DFT results

When TaNbRu2Co2 (space group Imm2, No. 44) is calculated with WC, the density of states within about 0.2 eV of the Fermi level is 1.335 states/eV per atom.

When IrNiGe2 (space group Pmn2_1, No. 31) ((001) biaxial strain, ε∥ = +3%, ε⊥ = 0) is calculated with GGA-PBE (remark: doubtful), the density of states within about 0.2 eV of the Fermi level is 0.247 states/eV per atom.

We ran GGA-PBE on IrCoPdSi6 (space group P3m1, No. 156) (at 4.5 GPa) and found that its density of states within about 0.2 eV of the Fermi level is 0.238 states/eV per atom.

When SrCaTa2O6 (space group P4/mmm, No. 123) is calculated with PW91, the density of states within about 0.2 eV of the Fermi level is 0.245 states/eV per atom.